Computed values

[DFT-PBEsol] PtCoO2 [R-3m], -3% uniaxial strain along [1-100]: electronic DOS in a window of about ±0.2 eV centered on the Fermi energy = 0.197 states/eV per atom, ⟨v_F⟩ = 5.769 10⁵ m/s, strain energy = 8.131 meV/atom, uniaxial stress (+ tensile, − compressive) = -8.834 GPa
[DFT-HSE06] GaAl4N2P3 [I-4m2], +1% uniaxial strain along [001]: lattice constant a = 3.567 Å, lattice parameter c = 24.79 Å, mass per unit volume = 3.145 g/cm^3, mean nearest-neighbor separation = 2.122 Å, shortest N nearest-neighbour distance = 2.003 Å, maximum first-shell N–neighbour separation r_max = 2.008 Å